[r2SCAN] Nb4Ga3 (space group P6/mmm), +1% uniaxial strain along [1-100], other dimensions held: computed energy band gap = 0.00 eV
[QSGW] RuGa2 (space group Fddd), (001)-plane biaxial strain: -0.5%: computed energy band gap = 0.54 eV; vs measured: unstrained RuGa2 (Fddd): optical gap = 0.85 eV (298 K)
[B3LYP] copper(I) tetracyanoborate (space group P-43m), (110) in-plane biaxial strain of +2%, no out-of-plane cell relaxation (remark: doubtful: the step to a band edge, which was taken from another method's bands, may not hold here): computed energy band gap = 5.07 eV
[LDA] NbWGe (space group P4/nmm), with the lattice vectors of ZrWGe: computed energy band gap = 0.00 eV
[GW (G₀W₀@r2SCAN)] 10H-zinc(II) sulfide (space group P63mc), sheared by +0.75% between the [11-20] and [1-100] axes (remark: doubtful: the k-mesh, or the interpolation on it, may be too coarse): computed energy band gap = 3.56 eV; vs measured: unstrained ZnS (phase not stated): band gap = 3.66 eV (direct, bulk)
[HSE12] Li2InNiF8 (space group Cmmm), at 3 GPa: computed energy band gap = 4.06 eV
[SG4] MgGaScSe2STe (space group P1): computed energy band gap = 1.18 eV
[HSE06] Mg4Ta2Ni3Pd3 (space group P4/mmm): computed energy band gap = 0.00 eV